First-principles data

TASK predicts that Li2BiSbSe4 (P2/m) has an effective mass of electrons of 0.26 mₑ.